First-principles data

Compound; Case; Method; Remark; Result
near-interface Si dangling bond with three Si back-bonds at HfSiO4/Si(001); 0.6 Å into the Si from interface 1, the upper (001) face of Si against HfSiO4, total charge 0, reaction: Si• + H2O → Si-OH + H; HISS; "one path at one site in one model; the released atom ends up bonded, not free; an end point may not be fully relaxed; more than one step, with one saddle converged; the path dips below its end; the products have a lower arrangement; not checked against measurements"; activation energy of the reverse reaction 0.70 eV
Nb(110) with 4.9×10¹⁴ cm⁻² Cl adsorbed on the terrace; etch step *NbOCl2 + *Cl → NbOCl3(g) (the Nb is an adatom, and takes Cl from the terrace), cell area 1.23 nm²; r2SCAN+rVV10; not checked against measurements; "reverse activation barrier relative to the adsorbed products 0.25 eV; max_(i<j) (Ej − Ei) along the reaction path, including desorption 5.19 eV"
H-terminated Si(111) with one H per top-layer Si atom; etch step (*Si)3SiH + Br2(g) → (*Si)2SiHBr + *SiBr (Br2 breaking the Si-Si back bond), cell area 1.15 nm²; r2SCAN+rVV10; "this method missed its lab check on barriers; a ligand bridges two atoms, which the equation doesn't show; a lower path may exist; other bonds change too"; Ea,rev 0.39 eV
amorphous SiO2 with 4.1 OH per nm²; "reaction O-SiH(NMe2)2* → O-SiH(NMeCH2)* + HNMe2 (hydrogen transfer between ligands; following O-H* + SiH(NMe2)3 → O-SiH(NMe2)2* + HNMe2; the grafted Si is bonded to one O of the surface), 1.45 nm² cell"; HSE06-D3(BJ)//r2SCAN+rVV10; "not checked against measurements; one patch of a glass that a learned potential made; other bonds change too"; "Ea,rev (from adsorbed products) 1.07 eV; ΔE‡_overall, largest rise from any state to a subsequent one, desorption step included 2.91 eV"
trivalent Ge center back-bonded to two Ge atoms and one O atom near the Ge(001)/SiO2 interface; 0.6 Å into the Ge from interface 1, total charge 0, reaction: Ge• + H2O → Ge-OH + H; HSE06 hybrid DFT; "one path at one site in one model; the bonds that change differ from those named; the released atom ends up bonded, not free; an end point may not be fully relaxed; not checked against measurements"; activation energy of the reverse reaction 0.27 eV
bare anatase TiO2(101); "etch step *TiCl + HCl(g) → *TiCl-Cl + H (on 1 O) (HCl splitting its H-Cl bond; once the site has reacted with 1 HCl), 1.16 nm² cell"; ωB97M-V//r2SCAN+rVV10; "not checked against measurements; a higher saddle may lie on the way; other bonds change too; the product isn't quite the equation's; the saddle covers only a later part of the step; the saddle covers only part of the step"; Ea,rev 0.62 eV
a regular O atom near the interface of amorphous Al2O3 on amorphous InGa3Zn2O8; 5.2 Å into the amorphous Al2O3 from interface 1, total charge +1, reaction: O-H → H on another O, sought towards the channel's middle; r2SCAN meta-GGA; "one path at one site in one model; not checked against measurements"; activation energy of the reverse reaction 1.08 eV
(100)-(2×1) Si0.5Ge0.5 with one F on each dimer atom; "etch step F(g) → F (on its neighbour Ge), with none of the surface's bonds parted (the first reaction of F• near the Ge-Ge back bond of (*Ge)GeF3; once the site has reacted with 2 F2), cell area 1.22 nm²"; HSE06-D3(BJ)//r2SCAN+rVV10; "this method missed its lab check on barriers; a barrierless path may exist; a lower path may exist; another bond may react more easily; its electronic state is in doubt; one random arrangement of the alloy; semilocal DFT tends to lower or remove radicals' barriers; the etchant has already bound at the start; the product is barely a minimum; the saddle covers only part of the step; the saddle may be that of another motion"; Ea,rev 0.03 eV
regular Al-O bond near the interface of amorphous Al2O3 on β-Ga2O3(-201); 1.7 Å into the amorphous Al2O3 from interface 1, total charge 0, reaction: among the atoms of Al-O + H2, a step that breaks Al-O and forms Al-H; HISS; "one path at one site in one model; a more direct path may be much lower; an end point may not be fully relaxed; not checked against measurements"; activation energy of the reverse reaction 0.52 eV
In dangling bond with two As and one O back bonds near the interface between HfO2 and In-terminated InAs(001); 0.3 Å into the InAs from interface 1, the upper cation-terminated (001) face of InAs against HfO2, total charge 0, reaction: In• + HF → In-F + H; HSE06 hybrid DFT; "one path at one site in one model; the released atom ends up bonded, not free; not checked against measurements"; activation energy of the reverse reaction 0.85 eV
near-interfacial V_O in an amorphous HfO2/In2O3 bilayer, both layers amorphous; 2.0 Å into the amorphous HfO2 from interface 1, total charge +1, reaction: H in the O vacancy → the vacancy + H on a nearby anion; r2SCAN meta-GGA; "one path at one site in one model; the products have a lower arrangement; not checked against measurements"; "activation energy of the reverse reaction 0.88 eV; reaction energy 0.67 eV"
LaF3(0001); ligand transfer F* + Sn(acac)2 → acac* + SnF(acac), which hands acac to a top La atom (originally bonded to 9 F), 1.33 nm² cell; HSE06-D3(BJ)//r2SCAN+rVV10; "r2SCAN+rVV10 missed its lab check on barriers; a higher saddle may lie on the way; a lower path may exist; the saddle covers only a later part of the step; the saddle covers only part of the step"; reverse activation barrier relative to the adsorbed products 0.31 eV
otherwise clean Si(001)-2×1 with one P atom in the nearest like top site not bonded to the site; "reaction SiH2* → SiH* + H* (decomposition of an adsorbed fragment; the group's H moves to a surface Si atom that is bonded to its site) bridging neighbouring atoms of two dimers in one row (Si and Si), surface supercell of 2.36 nm²"; r2SCAN+rVV10; "this method missed its lab check on barriers; a structure isn't fully relaxed"; reverse reaction barrier 0.93 eV
Ge(100)-(2×1), with one OH and one H on each dimer, and every OH on the same side of the row; etch step (*Ge)2(*GeH)Ge(OH) + HCl(g) → (*Ge)2(*GeH)GeCl + H2O(g) (HCl replacing OH), at the Ge that starts bonded to O at 1.80, Ge at 2.44, Ge at 2.45 and Ge at 2.52 Å, whose 1.80 Å bond breaks, 1.28 nm² cell; r2SCAN+rVV10; "this method missed its lab check on barriers; a higher saddle may lie on the way; the saddle covers only a later part of the step; the saddle covers only part of the step"; Ea,rev (from adsorbed products) 0.62 eV
near-interfacial V_O in an amorphous ZrO2/Al2O3 bilayer, both layers amorphous; 0.1 Å into the amorphous Al2O3 from interface 1, total charge 0, reaction: the O vacancy + H2 → 2 H on its cations; HSE06 hybrid DFT; "one path at one site in one model; the H2 is bound to the site; a doubtful saddle; no saddle lies above both ends; not checked against measurements"; activation energy of the reverse reaction 1.33 eV
β-Si3N4(0001) with a NH2 coverage of 6.0 nm⁻² and a NH coverage of 6.0 nm⁻²; etch step (*N)2(*NH)SiF + CH2F2(g) → (*N)2SiF2 + *NH(CH2F) (CH2F2 breaking the Si-N back bond (to *NH)), cell area 1.50 nm²; ωB97M-V//r2SCAN+rVV10; "r2SCAN+rVV10 missed its lab check on barriers; other bonds change too"; Ea,rev 1.98 eV